DFT results

With DFT-r2SCAN, we obtain for Ta4Bi (P4/nmm) a volume of 20.9 Å³ per atom.
With r2SCAN+rVV10, we obtain for La32RuBi15Sb15Te (Pm-3m) a volume of 35.2 Å³ per atom.